1. hydroxylated α-cristobalite SiO<sub>2</sub>(101) (4.9 OH/nm², single silanols), etch step (*O)3SnF + HF(g) → (*O)2SnF2···*OH (HF adding across the Sn-O back bond; Sn in place of the reacting Si atom), 1.63 nm² cell: transition-state theory on rev-vdW-DF2//r2SCAN+rVV10 (remark: r2SCAN+rVV10 missed its lab check on barriers; a lower adsorbed state, with the proton already passed, may exist) log10 of the rate constant in s⁻¹ for reaction from the adsorbed state at 25 °C 8.6, log10 of the rate constant in s⁻¹ for reaction from the adsorbed state at 250 °C 10.5, log10 of the rate constant in s⁻¹ for reaction from the adsorbed state at 600 °C 11.6
2. β-Si<sub>3</sub>N<sub>4</sub>(0001) surface with 6.0 NH<sub>2</sub>/nm² and 6.0 NH/nm², reaction N-H* + N-SiCl3* → (N)2SiCl2* + HCl (later ligand exchange; following N-H* + SiCl4 → N-SiCl3* + HCl; the grafted Si is bonded to one NH of the surface), 1.50 nm² cell: transition-state theory on rev-vdW-DF2//r2SCAN+rVV10 (remark: r2SCAN+rVV10 missed its lab check on barriers) log10[k(100 °C)/s⁻¹] -12.0, log10[k(200 °C)/s⁻¹] -7.0, log10[k(300 °C)/s⁻¹] -3.7, log10[k(400 °C)/s⁻¹] -1.4
3. clean Si(001) 2×1, reaction SiH4(g) → SiH3* + H* (dissociative adsorption) at the two atoms of one dimer (bare Ge and bare Ge), 2.36 nm² cell: transition-state theory on r2SCAN+rVV10 (remark: this method missed its lab check on barriers) log10 of the rate constant in s⁻¹ from the adsorbed state at 800 °C 10.0, log10 of the rate constant in s⁻¹ from the adsorbed state at 1000 °C 10.4
4. otherwise H-covered GaN(0001), strained by −1.5% in its plane, reaction NH2* + H* → NH3(g) (recombinative desorption) at two neighbouring top atoms (Ga-NH2 and Ga-H), H on three top atoms in four, 1.02 nm² cell: transition-state theory on HSE06-D3(BJ)//r2SCAN+rVV10 (remark: r2SCAN+rVV10 missed its lab check on barriers; the products lie above the transition state; the surface rearranged as it relaxed) log10[k(700 °C)/s⁻¹] 4.9, log10[k(900 °C)/s⁻¹] 6.4, log10[k(1100 °C)/s⁻¹] 7.5